Computed values

At the r2SCAN level, Ta4Ni5Sn5 [I-4] shows a number of 5p electrons per tin atom in filled states of 3.0 and an occupied Sn 5p band centre relative to the VBM of -2.73 eV.
According to r2SCAN, the strontium scandium gallium sulfide Sr$_2$ScGaS$_5$ [Cmc2$_1$] has a hole effective mass along the b axis of 1.0 m0, a hole effective mass along the c axis of 2.4 m0 and an effective hole mass parallel to a of 2.4 m0.
According to r2SCAN, C$_7$H$_9$NO [P2$_1$/c] has a r2SCAN E$_g$ w/o SOC of 3.28 eV.
At the r2SCAN level, Hf2NbFe [P4/mmm] shows a width of the hyperbolic region of 0.00 eV and an average interband dielectric loss factor ε″ over the 800–2500 nm band of 45.
At the HSE06 level, the lanthanum platinum oxide LaPtO$_3$ [Pbcm] shows a maximum magnitude of the atomic-sphere moment μ(Pt) of 0.46 μ_B and a maximum magnitude of the atomic-sphere moment μ(O) of 0.19 μ_B.
At the r2SCAN level, intermetallic Y$_4$NiRu$_3$ [I4/mmm] shows a relative change in magnetic moment per unit volumetric strain, (dM/M)/(dV/V) of 4.35 and an incompressibility K of 109 GPa.
At the r2SCAN level, the ytterbium tin germanide Yb$_2$SnGe$_2$ [P4/mbm] shows a lightness (L*) of 80, a CIELAB red-green coordinate a* of -4, a CIELAB b* of 4 and a CIELAB chroma of 6.
At the r2SCAN level, the barium aluminum germanide Ba$_2$AlGe [P2$_1$/m] shows a Pugh ratio (K/G) of 1.55, a longitudinal speed of sound of 3.45 km s⁻¹, a transverse sound velocity of 2.03 km s⁻¹, a Debye-averaged speed of sound of 2.25 km s⁻¹, a T$_D$ of 204 K and a lower limit of lattice thermal conductivity of 0.39 W/m-K.